Simulation summary

1. Mo2SiGe3 (space group Cm), neutral Ge vacancy (next to 5 Ge and 5 Mo), 36-atom cell: r2SCAN electronic DOS in a window of about ±0.4 eV centered on the Fermi energy 0.357 states/eV per atom
2. CGe7 (space group #25), Al_Ge (site 1 of 5), 1 in 56: LDA electronic DOS in a window of about ±0.4 eV centered on the Fermi energy 0.086 states/eV per atom
3. zirconium monochloride (ZrCl), Cl_Zr⁰ in a sheet, 36-atom cell: PBEsol electronic DOS in a window of about ±0.4 eV centered on the Fermi energy 0.496 states/eV per atom
4. Cu3Au-type InPt3: SOGGA electronic DOS in a window of about ±0.4 eV centered on the Fermi energy 0.680 states/eV per atom
5. CaPdIn4 intermetallic (space group #11), V_In⁰ (next to 6 In), 24-atom cell: HSE06 electronic DOS in a window of about ±0.4 eV centered on the Fermi energy 0.351 states/eV per atom
6. Y2ScGa6 intermetallic (space group #162), V_Sc⁰, 54-atom cell: HSE12 electronic DOS in a window of about ±0.4 eV centered on the Fermi energy 0.301 states/eV per atom
7. Sc3TaNb2C6 (scandium tantalum niobium carbide) (space group #12), V_C⁰ (site 2 of 2), 36-atom cell: r2SCAN electronic DOS in a window of about ±0.4 eV centered on the Fermi energy 0.197 states/eV per atom
8. CN2Zr3 (space group #187), O_N (site 1 of 2), 1 in 12: PBEsol (remark: doubtful: the average over energy may be far from the value at the Fermi level itself, and can even change the other way) electronic DOS in a window of about ±0.4 eV centered on the Fermi energy 0.263 states/eV per atom
9. Nb6Mo5Mn (space group Immm), neutral Mo vacancy (site 3 of 3), 24-atom cell: HSE06 electronic DOS in a window of about ±0.4 eV centered on the Fermi energy 0.640 states/eV per atom
10. Y2CoZn (space group Fm-3m): AM05 electronic DOS in a window of about ±0.4 eV centered on the Fermi energy 0.769 states/eV per atom
11. CNSc4Se2 (space group #10), vanadium on the Sc site (next to 2 C and 1 N), 1 in 16: HSE06 electronic DOS in a window of about ±0.4 eV centered on the Fermi energy 0.209 states/eV per atom, spin polarization around the Fermi energy -10.86 %, net spin magnetisation per cell 2.054 μB, largest local magnetic moment (spin contribution) 2.144 μB
12. TaNbAsP (space group P1), neutral P vacancy (site 1 of 2), 24-atom cell: PBEsol electronic DOS in a window of about ±0.4 eV centered on the Fermi energy 0.399 states/eV per atom
13. Mg3Y3CuGe2 (magnesium yttrium copper germanide) (space group #189), H_i⁰, 27-atom cell: r2SCAN+D3(BJ)-ATM electronic DOS in a window of about ±0.4 eV centered on the Fermi energy 0.362 states/eV per atom
14. alpha-iron(II) molybdate (space group #12), Bi_Fe (site 1 of 2), 1 in 4: OFR2 electronic DOS in a window of about ±0.4 eV centered on the Fermi energy 0.286 states/eV per atom, spin polarization around the Fermi energy -87.47 %, net spin magnetisation per cell 11 μB, largest local magnetic moment (spin contribution) 3.574 μB
15. B1 chromium nitride, Hf_Cr, 12.5% Hf: PBEsol (remark: not the ground state; doubtful) electronic DOS in a window of about ±0.4 eV centered on the Fermi energy 0.648 states/eV per atom, spin polarization around the Fermi energy 58.48 %, net spin magnetisation per cell 13.69 μB, largest local magnetic moment (spin contribution) 2.463 μB
16. Al2AsIn3N4 (space group #8), Ge_Al (next to 1 N), 1 in 6: PBEsol electronic DOS in a window of about ±0.4 eV centered on the Fermi energy 0.079 states/eV per atom
17. AsCa2NZn (space group #123): PBEsol electronic DOS in a window of about ±0.4 eV centered on the Fermi energy 0.106 states/eV per atom
18. Zr2Ru12Si7 (zirconium ruthenium silicide) (space group #174), Hf_Zr (18-fold site), 1 in 4: vdW-DF3-opt2 electronic DOS in a window of about ±0.4 eV centered on the Fermi energy 0.804 states/eV per atom
19. Rh4NiSi2 (rhodium nickel silicide) (space group #166), Al_Si, 1 in 8: HSEsol electronic DOS in a window of about ±0.4 eV centered on the Fermi energy 0.335 states/eV per atom, spin polarization around the Fermi energy -10.83 %
20. Y4CSb2 (space group Fmmm): HSE06 electronic DOS in a window of about ±0.4 eV centered on the Fermi energy 0.629 states/eV per atom
21. Ag8Sn3 (space group C2/m): HSE06 electronic DOS in a window of about ±0.4 eV centered on the Fermi energy 0.265 states/eV per atom
22. MnCuZn6 (space group P4/mmm): PBEsol electronic DOS in a window of about ±0.4 eV centered on the Fermi energy 0.362 states/eV per atom, spin polarization around the Fermi energy -24.29 %, largest local magnetic moment (spin contribution) 3.001 μB
23. MnNi3S4 (manganese nickel sulfide) (space group #215), Se_S, 1 in 16: r2SCAN+rVV10+SOC electronic DOS in a window of about ±0.4 eV centered on the Fermi energy 0.567 states/eV per atom
24. CsSmS2 (space group P63/mmc), Se substituting for S, 25% Se: PBEsol electronic DOS in a window of about ±0.4 eV centered on the Fermi energy 1.847 states/eV per atom, spin polarization around the Fermi energy 99.41 %, net spin magnetisation per cell 10 μB, largest local magnetic moment (spin contribution) 5.259 μB